First-principles data

| Crystal | Space group | Functional | Enthalpy of formation [eV atom⁻¹] |
|---|---|---|---|
| W2Ti4Si3C3 | No. 15 | r2SCAN | -0.63 |
| SnTi3CN | No. 164 | r2SCAN | -1.14 |
| MgLiCsS2 | No. 119 | r²SCAN+rVV10 | -1.62 |
| C4H3NO4S4 | No. 14 | r²SCAN+rVV10 | -0.36 |
| Ga8InAg6 | No. 148 | r2SCAN | 0.05 |
| AgLuS2 | No. 141 | r2SCAN | -1.49 |
| FePd4Zn3 | P4/mmm | r2SCAN | -0.46 |
| Ir4RhY2Ge3 | No. 115 | r2SCAN | -0.76 |
| CdCoPuO6 | P-31c | r²SCAN+U | -1.72 |
| Li2MgPuO4 | I-4m2 | r2SCAN | -2.73 |
| Fe3Zr | No. 194 | r2SCAN | -0.13 |
| Sn2Ni4Y | No. 140 | r2SCAN | -0.39 |
| Zn4Pt5Hf | No. 123 | r2SCAN | -0.70 |
| Pt4NiV3 | No. 47 | r2SCAN | -0.53 |
| Au4Rb5 | No. 14 | r2SCAN | -0.30 |
| CsTe4 | No. 14 | r²SCAN+rVV10 | -0.48 |
| Zr2PaCa3P6 | No. 12 | r2SCAN | -1.49 |
| Al5Ni3La2 | No. 72 | r2SCAN | -0.54 |
| Ce4Sn3Si | Pm | r2SCAN | -0.75 |
| TlCdIrH6 | No. 149 | r2SCAN | -0.06 |
| AgMnF5 | P-1 | r²SCAN+U | -2.18 |
| In2Ni4Mg3 | No. 164 | r2SCAN | -0.15 |
| ScYO2Te | No. 11 | r2SCAN | -3.16 |
| HfTe6Cl6 | Pbcm | r²SCAN+rVV10 | -1.01 |